| crystal | theory | remark | result |
|---|---|---|---|
| interface of β-(Al₀.₆₂₅Ga₀.₃₇₅)₂O₃ with β-Al₀.₇₅In₀.₂₅GaO₃, coherently strained to (010)-oriented β-Ga₂O₃ | a dielectric-dependent hybrid + SOC | - | electron barrier from the first layer into the second -0.772 eV; calculated first layer's gap 6.367 eV; calculated second layer's gap 5.541 eV |
| interface of AlSb with AlGaSb (Al content 6.25%), coherently strained to (001)-oriented AlSb | HSE06 + SOC | - | electron barrier from the first layer into the second -0.541 eV; hole barrier from the first layer into the second -0.475 eV; calculated first layer's gap 1.543 eV; calculated second layer's gap 0.527 eV |
| interface of LaLuO₃ with BaSnO₃, coherently strained to (001)-oriented BaSnO₃ | a dielectric-dependent hybrid + SOC | this method failed a lab check: barrier for electrons | electron barrier from the first layer into the second -4.456 eV |
| In0.6875Al0.3125As/AlAs0.625Sb0.375 on In0.5625Ga0.4375As(001) | HSE06 + SOC | - | electron barrier from the first layer into the second 0.567 eV; hole barrier from the first layer into the second -0.057 eV; calculated first layer's gap 1.000 eV; calculated second layer's gap 1.509 eV |